Simulation summary

We ran AM05+U+SOC on Nd2AuZnSi2 (No. 187) and found that its density of states within about 0.2 eV of the Fermi energy is 0.656 states/eV per atom, its max. atomic spin moment ms is 2.909 μ_B and its largest single-atom μ_orb (magnitude) is 4.320 μ_B. When Zr3NbSi2C2 (P3m1) is calculated with r²SCAN, the density of states within about 0.2 eV of the Fermi energy is 0.475 states/eV per atom. We ran GGA-PBEsol on TiCoAgCu (No. 99) (at 6 GPa) and found that its density of states within about 0.2 eV of the Fermi energy is 0.891 states/eV per atom, its mean Fermi speed is 2.113 10⁵ m/s, its ħω_p (directional average) is 3.685 eV, its in-plane Drude plasma frequency is 4.147 eV, its unscreened plasma frequency along c is 2.518 eV and its (ρλ)_avg over directions is 11.85 10⁻¹⁶ Ω m². When VIrCo (No. 194) is calculated with GGA-PBEsol, the density of states within about 0.2 eV of the Fermi energy is 0.711 states/eV per atom. When Ta3B4 (Immm) is calculated with AM05, the density of states within about 0.2 eV of the Fermi energy is 0.262 states/eV per atom. We ran DFT-LDA on NbW2Mo (No. 216) (remark: doubtful) and found that its density of states within about 0.2 eV of the Fermi energy is 0.400 states/eV per atom. When Sn3Te2Se (R32) is calculated with r²SCAN, the density of states within about 0.2 eV of the Fermi energy is 0.325 states/eV per atom. When VAg (No. 51) is calculated with MS-B86bl, the density of states within about 0.2 eV of the Fermi energy is 0.921 states/eV per atom and the mean Fermi speed is 3.056 10⁵ m/s. When ErFe2Si2 (No. 139) (+1% biaxial strain parallel to (001)) is calculated with WC (remark: doubtful), the density of states within about 0.2 eV of the Fermi energy is 3.996 states/eV per atom. We ran r2SCAN+SOC on SrZn4Si3 (No. 123) and found that its density of states within about 0.2 eV of the Fermi energy is 0.213 states/eV per atom. We ran GGA-PBEsol on ZrIr2Ga (I4/mmm) and found that its density of states within about 0.2 eV of the Fermi energy is 0.258 states/eV per atom, its mean Fermi speed is 8.067 10⁵ m/s, its GH is 80.65 GPa, its Hill-averaged Young's modulus is 216.7 GPa, its c11 is 284.9 GPa and its c12 is 207.0 GPa. When SnVTe4 (No. 187) is calculated with HSE, the density of states within about 0.2 eV of the Fermi energy is 0.396 states/eV per atom, the electron spin polarization in an energy window around EF is 13.41 % and the max. atomic spin moment ms is 1.555 μ_B. When ZnSnAs2 (No. 160) is calculated with GGA-PBEsol, the density of states within about 0.2 eV of the Fermi energy is 0.070 states/eV per atom. We ran GGA-PBEsol on alpha-ZrCr2 and found that its density of states within about 0.2 eV of the Fermi energy is 0.681 states/eV per atom. We ran DFT-LDA on AuAg4 (No. 87) (at 2.5 GPa) and found that its density of states within about 0.2 eV of the Fermi energy is 0.264 states/eV per atom. We ran HSE on Sn2TiSe6 (No. 12) and found that its density of states within about 0.2 eV of the Fermi energy is 0.084 states/eV per atom. When Hf2TaSe3Te3 (No. 156) is calculated with optB88-vdW, the density of states within about 0.2 eV of the Fermi energy is 0.427 states/eV per atom. When TiNbCuAl5 (No. 123) is calculated with r²SCAN, the density of states within about 0.2 eV of the Fermi energy is 0.685 states/eV per atom. We ran GGA-PBEsol on BaSr2Mg (No. 99) (at the lattice parameters of BaSr2Zn) and found that its density of states within about 0.2 eV of the Fermi energy is 1.097 states/eV per atom, its mean Fermi speed is 2.396 10⁵ m/s, its ħω_p (directional average) is 2.501 eV, its in-plane Drude plasma frequency is 2.660 eV, its unscreened plasma frequency along c is 2.149 eV and its (ρλ)_avg over directions is 26.05 10⁻¹⁶ Ω m². When CuSnO2 (No. 194) is calculated with MVS, the density of states within about 0.2 eV of the Fermi energy is 0.447 states/eV per atom, the electron spin polarization in an energy window around EF is -63.35 % and the max. atomic spin moment ms is 0.727 μ_B. We ran GGA-PBEsol on Au2ZnGa2 (No. 164) (at the lattice parameters of Pt2ZnGa2) and found that its density of states within about 0.2 eV of the Fermi energy is 0.263 states/eV per atom, its ħω_p (directional average) is 6.564 eV, its in-plane Drude plasma frequency is 6.586 eV, its unscreened plasma frequency along c is 6.519 eV, its (ρλ)_avg over directions is 11.97 10⁻¹⁶ Ω m² and its basal-plane ρλ is 12.42 10⁻¹⁶ Ω m². When Tl4SSe (No. 12) is calculated with LDA (VWN), the density of states within about 0.2 eV of the Fermi energy is 0.059 states/eV per atom. When hcp Ru (P63/mmc) (-1.5% uniaxial strain along [11-20]) is calculated with GGA-PBEsol, the density of states within about 0.2 eV of the Fermi energy is 0.778 states/eV per atom, the mean Fermi speed is 6.707 10⁵ m/s and the uniaxial stress (tension positive) is -8.834 GPa. We ran rev-vdW-DF2 on Pt2Al3 (No. 139) and found that its density of states within about 0.2 eV of the Fermi energy is 0.247 states/eV per atom. When Sr2TiRuO6 (I4/m) (at 5 GPa) is calculated with GGA-PBEsol, the density of states within about 0.2 eV of the Fermi energy is 0.296 states/eV per atom, the electron spin polarization in an energy window around EF is -38.74 % and the max. atomic spin moment ms is 1.106 μ_B. We ran HSE on Ta2Pd3Ag (P4mm) and found that its density of states within about 0.2 eV of the Fermi energy is 0.475 states/eV per atom. When HfWGeSi3 (No. 99) is calculated with r2SCAN+SOC, the density of states within about 0.2 eV of the Fermi energy is 0.246 states/eV per atom. We ran DFT-LDA on Si2CGe (P3m1) (+2.4% biaxial strain in the (0001) plane) and found that its density of states within about 0.2 eV of the Fermi energy is 0.193 states/eV per atom, its mean Fermi speed is 4.652 10⁵ m/s, its strain energy is 11.31 meV/atom and its ⟨σ∥⟩ (tension positive) is 5.338 GPa. When Li2PtIn (F-43m) is calculated with HSE, the density of states within about 0.2 eV of the Fermi energy is 0.301 states/eV per atom and the mean Fermi speed is 10.53 10⁵ m/s. We ran rVV10 on 3R-TaSe2 (R3m) (+4.5% shear strain between [1-100] and [11-20]) and found that its density of states within about 0.2 eV of the Fermi energy is 0.836 states/eV per atom, its mean Fermi speed is 2.527 10⁵ m/s, its strain energy is 7.232 meV/atom and its tangential stress is 2.203 GPa. When InCu2Bi (Pmmn) is calculated with optB86b-vdW, the density of states within about 0.2 eV of the Fermi energy is 0.358 states/eV per atom. We ran HSE12s on VNi (P21/m) (+1.6% uniaxial strain along [010], other dimensions held) and found that its density of states within about 0.2 eV of the Fermi energy is 0.860 states/eV per atom, its mean Fermi speed is 3.515 10⁵ m/s, its strain energy is 3.542 meV/atom and its uniaxial stress (tension positive) is 5.845 GPa.